Calculated properties

According to PBEsol, Co2CuIn2 [I4/mmm] (+1.2% uniaxial strain along [100]) has a volume of 14.6 Å³ per atom.